First-principles data

The O atom (of those within 4 Å) whose 1s level changes most at an O vacancy holding one H (charge +1) in reduced-density amorphous InGaZnO₄ (ρ = 5.24 g cm⁻³) was studied in r2SCAN ΔSCF (remark: not checked against measurements; a learned potential made the glass; without the cell's charged background, about 0.2 eV higher per unit of positive charge; some sites aren't minima in HSE06; some sites include a lasting rearrangement of the glass), where its mean O 1s core-level binding-energy shift over 24 sites (relative to the O mean in the defect-free film) equals 0.22 eV, its O 1s binding energy minus its mean over O atoms in the defect-free film, lowest of 24 sites equals -0.87 eV, its ΔBE(O 1s) relative to the O mean in the defect-free film (max of 24 sites) equals 1.01 eV, its O 1s core-level shift (CLS) from the mean O 1s binding energy of the defect-free film, averaged over the 5 sites with 1 Ga and 2 Zn nearest neighbours equals 0.28 eV and its mean shift in O 1s core-electron binding energy (ΔCEBE) across the 6 sites whose first coordination shell is 1 In, 1 Ga and 1 Zn, measured from the O average in the defect-free film equals 0.23 eV.